Compound	Symmetry	Case	Functional	Remark	Result
β-Ga2O3 (010) surface without adsorbates	-	surface Ga atom (bonded to 5 O; 1.7 Å below the adsorbate-free surface's top heavy atom) beside reacted AlMe2Cl (split into CH3AlCl (on Ga and O) and CH3 (on Ga)), at a coverage of 0.73/nm²	r2SCAN on r2SCAN+rVV10 geometries	the surface is metastable, as it has a lower form; other products may be lower	Bader charge of Ga (ground state) 1.94 e; Bader charge of Ga (with the core hole, counting its charge) 2.31 e
zinc-blende GaP	-	pair made of a N substitutional on P and a Ga monovacancy, charge -3, atom: Ga with 1 N at 1.91 Å and 3 P at 2.42 Å, 1.9 Å from the defect	DFT-r2SCAN	-	Bader charge of Ga (ground state) 1.03 e; change in the Bader charge of Ga (from the perfect crystal) 0.23 e
clean Ir(111)	-	Ga atom (in C2H5Ga; bonded to C, and to 3 Ir of the surface) of reacted GaEt3 (split into C2H5Ga (on Ir) and 2 × C2H5 (on Ir)), at a coverage of 0.98/nm²	r2SCAN on r2SCAN+rVV10 geometries	other products may be lower	Bader charge of Ga (ground state) 0.87 e; Bader charge of Ga (with the core hole, counting its charge) 0.84 e; adsorbate's gain of Bader electrons with the core hole (which overstates the charge transfer) 1.00
TiSi	Pnma, no. 62	Ga diffusing interstitially, axes b < c < a	DFT-r2SCAN	-	Bader charge of Ga (at the transition state) -0.73 e; magnetic moment of Ga (at the transition state) 0 μB; relaxation volume (at the transition state) 24.5 Å³; shortest Ga-Ti distance (at the transition state) 2.23 Å; shortest Ga-Si distance (at the transition state) 2.25 Å
CuAu-I ordered GaInAs2	P-4m2, no. 115	Be substitutional on Ga, In and Ga in alternate (001) planes (the real alloy is mostly random), charge -1, atom: Ga with 4 As at 2.47 to 2.49 Å, 4.1 Å from the defect	DFT-r2SCAN	-	Bader charge of Ga (ground state) 0.68 e; change in the Bader charge of Ga (from the perfect crystal) 0.00 e
V2N	P-31m, no. 162	interstitial Ga	DFT-r2SCAN	-	Bader charge of Ga -0.99 e; magnetic moment of Ga 0 μB; relaxation volume 17.5 Å³; shortest Ga-V distance 2.20 Å
Mo2C	Pbcn, no. 60	Ga diffusion by exchange with a vacancy, on the Mo site, paired with a V_Mo, axes a < c < b	DFT-r2SCAN	-	Bader charge of Ga (in the lowest state) 0.46 e; magnetic moment of Ga (in the lowest state) 0 μB; relaxation volume (in the lowest state) -1.8 Å³; shortest Ga-C distance (in the lowest state) 2.01 Å; shortest Ga-Mo distance (in the lowest state) 2.52 Å
cubic GaAs	-	pair made of a Be substitutional on Ga and a Ga-on-As antisite, charge +1, atom: Ga with 2 Ga at 2.43 Å and 1 Be at 2.79 Å, part of the defect	DFT-r2SCAN	the ground state's spin is unsure	Bader charge of Ga (ground state) 0.12 e
RuSi	Pm-3m	Ga on Si's site	DFT-r2SCAN	-	Bader charge of Ga 0.67 e; magnetic moment of Ga 0 μB; relaxation volume 1.4 Å³; shortest Ga-Ru distance 2.57 Å; shortest Ga-Si distance 2.91 Å
bare GaN(10-10)	-	surface Ga atom (bonded to 3 N, and to O of the adsorbate; 0.1 Å below the adsorbate-free surface's top heavy atom) beside intact adsorbed MeOH, coverage 1.01 per nm²	r2SCAN on r2SCAN+rVV10 geometries	at best metastable, as a reacted form is lower	Bader charge of Ga (ground state) 1.63 e; Bader charge of Ga (with the core hole, counting its charge) 1.96 e
Ta5N6	P6_3/mcm, no. 193	Ga substitutional on N	DFT-r2SCAN	-	Bader charge of Ga 0.75 e; magnetic moment of Ga 0 μB; relaxation volume 4.5 Å³; shortest Ga-N distance 2.13 Å; shortest Ga-Ta distance 2.63 Å
WC	P-6m2, no. 187	Ga substitutional on W	DFT-r2SCAN	-	Bader charge of Ga 1.08 e; magnetic moment of Ga 0 μB; relaxation volume 0.8 Å³; shortest Ga-C distance 2.29 Å; shortest Ga-W distance 2.80 Å
interstitial Ga in amorphous W2C	-	largest-void insertion with ionic relaxation, mean of the per-site values	DFT-r2SCAN	a learned potential made the glass	Bader charge of Ga (at the easiest hop's saddle) 0.24 e; Bader volume of Ga (at the easiest hop's saddle) 12.3 Å³; magnetic moment of Ga (at the easiest hop's saddle) 0 μB; distance from Ga to its nearest atom (at the easiest hop's saddle) 2.15 Å